DFT results

LAK on r2SCAN geometries predicts that a Zn atom (bonded to 4 O; 3.78 Å from the defect) at an O vacancy holding two H (charge +2; as one H on metal and a hydroxyl; the missing O was bonded to 2 In and 2 Zn; nearest metals Zn at 1.9 Å, Zn at 1.9 Å, In at 2.6 Å, In at 2.9 Å and Zn at 3.3 Å) in amorphous In-Zn oxide (In:Zn = 1:5) (remark: such values missed their lab check; a learned potential made the glass) has a quadrupole coupling C_Q of ⁶⁷Zn of 14.7 MHz.
r2SCAN predicts that a Zn atom (bonded to 4 O at 1.90 to 2.03 Å) (the lower in coupling of 2 such) in amorphous indium-zinc oxide (1:3 In:Zn) (defect-free, melt-quenched sample 7) (remark: such values missed their lab check; a learned potential made the glass; the sign means little, as η is near 1) has a quadrupole coupling C_Q of ⁶⁷Zn of -14.9 MHz and a field-gradient asymmetry η of 0.91.
r2SCAN gives a Zn atom (bonded to 4 O; 3.56 Å from the defect) at interstitial H (charge -1; as H on metal; nearest metals Zn at 1.6 Å, Zn at 1.7 Å, Zn at 2.7 Å, Zn at 2.9 Å and Zn at 3.0 Å) in amorphous gallium-zinc oxide (1:5 Ga:Zn) (remark: such values missed their lab check; a learned potential made the glass; usually not the lowest form at this charge; includes a lasting rearrangement of the glass; the sign means little, as η is near 1) a quadrupole coupling C_Q of ⁶⁷Zn of -14.9 MHz and a field-gradient asymmetry η of 0.98.
r2SCAN predicts that a Zn atom (bonded to 4 O at 1.94 to 1.95 Å) in a-InGaZnO (In:Ga:Zn = 1:3:6) (defect-free, melt-quenched sample 6) (remark: such values missed their lab check; a learned potential made the glass) has a quadrupole coupling C_Q of ⁶⁷Zn of 14.7 MHz and a field-gradient asymmetry η of 0.43.
HSE06 on r2SCAN geometries gives a Zn atom (bonded to 4 O at 1.91 to 2.00 Å) in amorphous indium-zinc oxide (1:2 In:Zn) (defect-free, melt-quenched sample 7) (remark: such values missed their lab check; a learned potential made the glass) a quadrupole coupling C_Q of ⁶⁷Zn of 21.2 MHz.